First-principles data

DFT-r2SCAN run on SnZnCa (space group P63/mmc, #194) finished: density of electronic states g(E) within roughly 0.2 eV on either side of the Fermi level = 0.154 states/eV per atom
DFT (LDA) run on In2Ti5Hf3 (space group C2, #5) (remark: doubtful: it includes the strain energy of another functional's geometry) finished: Ti4In–Hf4In mixing energy (Immm endmembers as reference) = 17.96 meV per atom
SevenNet-0 (machine-learned potential) run on Au2GeS3 (space group Cc, #9) (remark: doubtful: it relaxed to a cell whose proportions differ from the given one's by over 8%) finished: enthalpy of formation = -0.12 eV atom⁻¹
DFT-r2SCAN run on Ca5SrP3At3 (space group Cm, #8), at a pressure of 4.5 GPa finished: static dielectric constant = 10.3
DFT-PBEsol run on Sr4H5F3 (space group P-43m) finished: hole effective mass m_h* harmonically averaged over directions = 0.999 mₑ, arithmetic mean of the Voigt and Reuss shear moduli = 29.82 GPa, polycrystalline Young's modulus (Hill) = 74.65 GPa, maximum zone-centre phonon frequency ω_max of the modelled cell = 951.9 cm⁻¹, SrF2–SrH2 mixing energy (Fm-3m endmembers as reference) = 1.327 meV per atom, ν (Hill average) = 0.252
SevenNet-l3i5 (machine-learned potential) run on Hg3Pt2Sr (space group P6/mmm, #191), at the lattice parameters of SrPt2Zn3 (remark: without LO-TO splitting) finished: highest optical phonon frequency at Γ = 233 cm⁻¹
HISS run on SbSO (space group I4/mmm, #139), under uniaxial strain of -1% in the [110] direction finished: strain energy E_s = 1.218 meV per atom, tension-positive uniaxial stress = -2.292 GPa
GW (G0W0 from r2SCAN) run on GaTlCs2Cl6 (space group Fm-3m, #225) finished: theoretical VBM–CBM gap = 4.65 eV